Simulation summary

YFeGe in I4/mmm, tetragonal, Pb on the Ge site (Pb_Ge), site fraction 1/10 / LDA / mean density of states in a window of roughly ±0.4 eV centred on EF 0.751 states/eV per atom / total spin magnetic moment of the cell 0.020 Bohr magnetons / maximum local spin moment 0.003 Bohr magnetons
SrIr4Zn8 in C2/m, monoclinic, neutral N at an interstitial site (N_i), 26-atom host supercell / PBEsol / mean density of states in a window of roughly ±0.4 eV centred on EF 0.422 states/eV per atom
W2Mo3AlN6 in P3m1, neutral W vacancy (site 2 of 2), 48-atom cell / BLYP / mean density of states in a window of roughly ±0.4 eV centred on EF 0.524 states/eV per atom
SrMg8Zn4 in C2/m, monoclinic, neutral Zn vacancy (V_Zn), 26-atom host supercell / PBEsol / mean density of states in a window of roughly ±0.4 eV centred on EF 0.412 states/eV per atom
BaAgO2 in P4/mmm, tetragonal, Ca on the Ba site (Ca_Ba), 25% Ca-doped / LDA / mean density of states in a window of roughly ±0.4 eV centred on EF 0.215 states/eV per atom
CaIn3 in P6_3/mmc, hexagonal, neutral B at an interstitial site (B_i), 24-atom host supercell / LDA / mean density of states in a window of roughly ±0.4 eV centred on EF 0.483 states/eV per atom
MgCu5Ga2 in P4/mmm, tetragonal / GAM / mean density of states in a window of roughly ±0.4 eV centred on EF 0.250 states/eV per atom
PtPd2Ni9 in P4/mmm, Zn substituting for Pt, 1 in 4 / r2SCAN / mean density of states in a window of roughly ±0.4 eV centred on EF 1.074 states/eV per atom / spin polarisation in the vicinity of the Fermi level -72.40 % / total spin magnetic moment of the cell 31.28 Bohr magnetons / maximum local spin moment 0.869 Bohr magnetons
LaPdAg2In4 in R-3m, rhombohedral / r2SCAN+D3(BJ)-ATM / mean density of states in a window of roughly ±0.4 eV centred on EF 0.398 states/eV per atom
D022 NbAl3, W on the Al site (W_Al) (site 2 of 2), site fraction 1/27 / r2SCAN+rVV10 / mean density of states in a window of roughly ±0.4 eV centred on EF 0.298 states/eV per atom
Sc2IrCo in Fm-3m, cubic, neutral Sc vacancy (V_Sc), 32-atom host supercell / HSE06 / mean density of states in a window of roughly ±0.4 eV centred on EF 0.416 states/eV per atom / spin polarisation in the vicinity of the Fermi level -33.26 % / maximum local spin moment 1.654 Bohr magnetons
BaCaMgZn in F-43m, cubic, neutral C at an interstitial site (C_i), 32-atom host supercell / r2SCAN / mean density of states in a window of roughly ±0.4 eV centred on EF 0.786 states/eV per atom
Zr8Zn7Cu in I4/mmm, tetragonal, two dopants in close proximity / r2SCAN / mean density of states in a window of roughly ±0.4 eV centred on EF 0.629 states/eV per atom
Bi2O2Te in I4/mmm, tetragonal / LDA / mean density of states in a window of roughly ±0.4 eV centred on EF 0.073 states/eV per atom
ZrPd3 in Pm-3m, cubic, neutral Zr vacancy (V_Zr), 32-atom host supercell / PBEsol (remark: doubtful: the average over energy may be far from the value at the Fermi level itself, and can even change the other way) / mean density of states in a window of roughly ±0.4 eV centred on EF 0.279 states/eV per atom
RuZn6 in Fm-3m, cubic / HSEsol / mean density of states in a window of roughly ±0.4 eV centred on EF 0.292 states/eV per atom
Sr4Pd8Bi3Sb in Fmm2, orthorhombic / vdW-DF-C09 / mean density of states in a window of roughly ±0.4 eV centred on EF 0.466 states/eV per atom
Ge8Si5C3 in Cm, monoclinic / HSE06 / mean density of states in a window of roughly ±0.4 eV centred on EF 0.055 states/eV per atom
LaPt3B in Pm, monoclinic / SG4 / mean density of states in a window of roughly ±0.4 eV centred on EF 0.185 states/eV per atom
A15 V3Au in Pm-3n, cubic, Bi on the vanadium site (Bi_V), site fraction 1/24 / HSEsol / mean density of states in a window of roughly ±0.4 eV centred on EF 0.772 states/eV per atom
TiCo3 in R-3m, rhombohedral / PBEsol / mean density of states in a window of roughly ±0.4 eV centred on EF 1.282 states/eV per atom / spin polarisation in the vicinity of the Fermi level -46.46 % / maximum local spin moment 1.059 Bohr magnetons
Hf3Ti2Se10 in C2/m, monoclinic / LDA / mean density of states in a window of roughly ±0.4 eV centred on EF 0.264 states/eV per atom
Au9Ga2Bi in P6/mmm, hexagonal, Cd on the Ga site (Cd_Ga), site fraction 1/6 / vdW-DF3-opt2 / mean density of states in a window of roughly ±0.4 eV centred on EF 0.308 states/eV per atom
ScFeCo2Sb2 in Pmn2_1, orthorhombic, Rh on the Co site (Rh_Co) (next to 1 Fe, 4 Sb and 3 Sc), site fraction 1/8 / r2SCAN+rVV10 / mean density of states in a window of roughly ±0.4 eV centred on EF 0.482 states/eV per atom / spin polarisation in the vicinity of the Fermi level 33.36 % / total spin magnetic moment of the cell 12.17 Bohr magnetons / maximum local spin moment 3.134 Bohr magnetons